{"compound": "aqueous conversion of [In(C3H6NO3)(H2O)4]²⁺ (octahedral, singlet, ligand bound by 1 amine N and 1 carboxyl O, protonated at alcohol O) to [In(C3H6NO3)(H2O)5]²⁺ (capped octahedral, singlet, ligand bound by 1 amine N and 1 carboxyl O, protonated at alcohol O)", "system": "balanced by liquid water; ligand, in any protonation state: L-serinate", "method": "r²SCAN-D4/SMD//B3LYP-D4 with no outer waters", "remark": "not checked against measurements", "ΔG° at 25 °C [kJ/mol]": 21.3}
{"compound": "aqueous conversion of [Pb(HO2)(H2O)4]⁺ (roughly square pyramidal, singlet, ligand bound by 1 O, protonated at O) to [Pb(HO2)(H2O)2]⁺ (trigonal pyramidal, singlet, ligand bound by 1 O, protonated at O)", "system": "balanced by liquid water; ligand, in any protonation state: peroxide", "method": "LC-ωPBE-D3(BJ)/SMD//B3LYP-D4 with no outer waters", "remark": "not checked against measurements", "ΔG° at 25 °C [kJ/mol]": -17.9}
{"compound": "aqueous conversion of [Hg(C2O4)(H2O)3] (distorted square pyramidal, singlet, ligand bound by 2 carboxyl O) to [Hg(C2HO4)(OH)(H2O)] (T-shaped, singlet, ligand bound by 1 carboxyl O, protonated at carboxyl O)", "system": "balanced by liquid water; ligand, in any protonation state: oxalate", "method": "PBE0-D3(BJ)/SMD//B3LYP-D4 with no outer waters", "remark": "not checked against measurements", "ΔG° at 25 °C [kJ/mol]": -11.9}
{"compound": "aqueous conversion of [BiCl2(H2O)6]⁺ (dodecahedral, singlet) to [BiCl2(H2O)3]⁺ (square pyramidal, singlet)", "system": "water in the balanced reaction taken as liquid", "method": "PBE0-D3(BJ)/SMD//B3LYP-D4 with no outer waters", "remark": "not checked against measurements", "ΔG° at 25 °C [kJ/mol]": -8.8}
{"compound": "the aqueous conversion of [Zn(C2H7NO)(H2O)4]²⁺ (octahedral, singlet, ligand bound by 1 alcohol OH and 1 amine N, protonated at coordinated alcohol O) to [Zn(C2H7NO)(H2O)3]²⁺ (trigonal bipyramidal, singlet, ligand bound by 1 alcohol OH and 1 amine N, protonated at coordinated alcohol O)", "system": "balanced by liquid water; ligand, in any protonation state: ethanolamine", "method": "ωB97M-V/SMD//B3LYP-D4 with no outer waters", "remark": "not checked against measurements", "ΔG° at 25 °C [kJ/mol]": 9.6}
{"compound": "aqueous conversion of [Ga(C2H3O2)(OH)(H2O)4]⁺ (octahedral, singlet, ligand bound by 1 carboxyl O) to [Ga(C2H3O2)(OH)(H2O)3]⁺ (octahedral, singlet, ligand bound by 2 carboxyl O)", "system": "balanced by liquid water; ligand, in any protonation state: acetate", "method": "ωB97M-V/SMD//B3LYP-D4 with no outer waters", "remark": "not checked against measurements", "ΔG° at 25 °C [kJ/mol]": -1.2}
{"compound": "aqueous conversion of [Hg(C2H8N2)(H2O)4]²⁺ (octahedral, singlet, ligand bound by 2 amine N) to [Hg(C2H8N2)(H2O)3]²⁺ (square pyramidal, singlet, ligand bound by 2 amine N)", "system": "balanced by liquid water; ligand, in any protonation state: ethylenediamine", "method": "ωB97M-V/SMD//B3LYP-D4 with 12 explicit outer waters and a learned potential's vibrations", "remark": "not checked against measurements; unsure by about 10 kJ/mol", "ΔG° at 25 °C [kJ/mol]": 0.0}
{"compound": "aqueous conversion of [Al(C5H8NO4)(OH)(H2O)4]⁺ (octahedral, singlet, ligand bound by 1 carboxyl O, protonated at amine N) to [Al(C5H7NO4)(H2O)3]⁺ (octahedral, singlet, ligand bound by 1 amine N and 2 carboxyl O)", "system": "balanced by liquid water; ligand, in any protonation state: L-glutamate", "method": "PBE0-D3(BJ)/SMD//B3LYP-D4 with no outer waters", "remark": "not checked against measurements", "ΔG° at 25 °C [kJ/mol]": -10.3}
{"compound": "aqueous conversion of [Ce(C2O4)(OH)(H2O)4] (distorted capped trigonal prismatic, doublet, ligand bound by 2 carboxyl O) to [Ce(C2O4)(OH)(H2O)3] (octahedral, doublet, ligand bound by 2 carboxyl O)", "system": "balanced by liquid water; ligand, in any protonation state: oxalate", "method": "PBE0-D3(BJ)/SMD//B3LYP-D4 with no outer waters", "remark": "not checked against measurements; a structure keeps a stray imaginary mode", "ΔG° at 25 °C [kJ/mol]": 7.5}
{"compound": "aqueous conversion of C5H8O2 (singlet, protonated at C) to C5H8O2 (singlet, closed by a hydrogen bond from an acidic OH to another of its oxygens, protonated at carbonyl O)", "system": "ligand, in any protonation state: acetylacetonate", "method": "LC-ωPBE-D3(BJ)/SMD//B3LYP-D4 with no outer waters", "remark": "not checked against measurements", "ΔG° at 25 °C [kJ/mol]": 9.0}
{"compound": "aqueous conversion of [CdCl(H2O)5]⁺ (octahedral, singlet) to [CdCl(H2O)6]⁺ (pentagonal bipyramidal, singlet)", "system": "water in the balanced reaction taken as liquid", "method": "r²SCAN-D4/SMD//B3LYP-D4 with no outer waters", "remark": "not checked against measurements", "ΔG° at 25 °C [kJ/mol]": 13.3}
{"compound": "aqueous conversion of [Hg(NH3)(H2O)5]²⁺ (octahedral, singlet) to [Hg(NH3)(H2O)3]²⁺ (seesaw, singlet)", "system": "water in the balanced reaction taken as liquid", "method": "ωB97M-V/SMD//B3LYP-D4 with 12 explicit outer waters and a learned potential's vibrations", "remark": "not checked against measurements; unsure by about 10 kJ/mol", "ΔG° at 25 °C [kJ/mol]": 8.0}
{"compound": "aqueous conversion of [Bi(SO4)(H2O)6]⁺ (capped trigonal prismatic, singlet, ligand bound by 1 sulfuryl O) to [Bi(SO4)(H2O)6]⁺ (square antiprismatic, singlet, ligand bound by 2 sulfuryl O)", "system": "ligand, in any protonation state: sulfate", "method": "PBE0-D3(BJ)/SMD//B3LYP-D4 with no outer waters", "remark": "not checked against measurements", "ΔG° at 25 °C [kJ/mol]": 7.7}
{"compound": "aqueous conversion of [Ge(C2H3O2)(C2H4O2)(OH)3] (trigonal bipyramidal, singlet, ligand bound by 2 carboxyl O, protonated at carboxyl O) to [Ge(C2H3O2)2(OH)2(H2O)2] (octahedral, singlet, ligand bound by 2 carboxyl O)", "system": "balanced by liquid water; ligand, in any protonation state: acetate", "method": "r²SCAN-D4/SMD//B3LYP-D4 with no outer waters", "remark": "not checked against measurements", "ΔG° at 25 °C [kJ/mol]": 21.3}
{"compound": "aqueous conversion of [Cu(HO2)(H2O)4]⁺ (square pyramidal, doublet, ligand bound by 1 O, protonated at O) to [Cu(HO2)(H2O)5]⁺ (octahedral, doublet, ligand bound by 1 O, protonated at O)", "system": "balanced by liquid water; ligand, in any protonation state: peroxide", "method": "PBE0-D3(BJ)/SMD//B3LYP-D4 with no outer waters", "remark": "not checked against measurements", "ΔG° at 25 °C [kJ/mol]": 9.0}
{"compound": "aqueous conversion of [Al(C2H3O3)(H2O)4]²⁺ (octahedral, singlet, ligand bound by 1 alcohol OH and 1 carboxyl O, protonated at coordinated alcohol O) to [Al(C2H3O3)(H2O)5]²⁺ (octahedral, singlet, ligand bound by 1 carboxyl O, protonated at alcohol O)", "system": "balanced by liquid water; ligand, in any protonation state: glycolate", "method": "ωB97M-V/SMD//B3LYP-D4 with no outer waters", "remark": "not checked against measurements", "ΔG° at 25 °C [kJ/mol]": 25.9}